Task: estimate the PBE0-D3(BJ)/SMD//B3LYP-D4 result for the aqueous cleavage of the In-O bond of In(OH)2(H2O)-OSn(OH)3 (a cluster model of an oxide of In, Ga, Zn or Sn, such as IGZO or ITO) by HF (with 3 extra explicit water molecules and 1 M etchant, route where the new group first attaches to the metal) (remark: this method missed its lab check; the metal has fewer neighbors than in many solids, so may react far more easily than its film; the metal may hold too few waters; ωB97M-V's barriers on metals are below measured ones; forms with a further bridge, which can be much lower, were left out).
Answer: activation free energy at 25 °C (largest rise from the reactants or any earlier minimum) 43.1 kJ/mol and log10 of the per-bond transition state theory rate in s⁻¹ at 25 °C in 1 M etchant 5.2

Q: What does r²SCAN ΔSCF on r²SCAN+rVV10 geometries give for a C atom (bonded to H and 2 N) of intact adsorbed 1,2,4-triazole on adsorbate-free W (110) facet (at a coverage of 0.88/nm²) (remark: not checked against measurements)?
A: The core-level C 1s binding-energy shift (relative to C bonded to H and 2 N in gaseous triazole, 1.32 and 1.36 Å from its heavy neighbours, after adding the adsorbate-free surface's work function) is -1.42 eV, the initial-state part of the C 1s shift (relative to C bonded to H and 2 N in gaseous triazole, 1.32 and 1.36 Å from its heavy neighbours, after adding the adsorbate-free surface's work function) is 2.14 eV and the final-state (screening) part of the C 1s shift (relative to C bonded to H and 2 N in gaseous triazole, 1.32 and 1.36 Å from its heavy neighbours, after adding the adsorbate-free surface's work function) is -3.56 eV.